hybrid DFT (HSE06) predicts that V₂AlB₂O₈ in P2₁/c has an E_form of -2.68 eV per atom.